Crystal; Symmetry; Case; Method; Result; measured
Mg2PbF6; P-31m; -; LDA; electron effective mass 0.68 m0; -
Br3 Cs1 Pb1; Cmcm; uniaxial strain ∥ [100]: -1%; HSE06; computed electronic band gap 3.70 eV; -
CsCl-type IrGa; -; -; r2SCAN; "mass density 15.66 g/cc; mean nearest-neighbor separation 2.623 Å; unit-cell edge length a 3.029 Å; minimum distance from Ir to any other atom 2.623 Å"; a = 3.004 Å (CsCl type)
B1 Fe3; Pnma; -; PET-OMat-S (machine-learned potential); cell volume per atom 9.8 Å3/atom; -
La1 O6 Sr2 Ta1; R-3; -; PBEsol; "onset of the high-absorption region (α ≥ 10/μm) 4.487 eV; reflectance at 589 nm 13.86 %; n(589 nm) 2.186; Im(ñ) at 589 nm 0.000; n(193 nm) 1.995; Im(ñ) at 193 nm 1.318"; -
Co7 Fe2 Ni3; Cm; -; HSE06; computed electronic band gap 0.00 eV; -
Ge1 O6 Sc2 Zn1; P-3m1; -; rev-vdW-DF2; bulk modulus K 100 GPa; -
Cs2CaZn2S4; C2/m; -; HSE06; electron effective mass 0.29 m0; -